Within HSE, manganese incorporated on the tin sublattice in cassiterite (tin dioxide) (charge -1, spin 2, about C2h symmetry, nucleus: Sn with 6 O at 2.00 to 2.08 Å, 3.71 Å from the atom with the most spin, mean of 2 alike) (remark: rough, as it's sensitive to the k-mesh; the isotropic part lacks core polarization) is found to have a Fermi contact term of the ¹¹⁹Sn hyperfine interaction of -27.5 MHz and an axial component b of the tin-119 hyperfine tensor (A∥ = A_iso + 2b) of -1.11 MHz.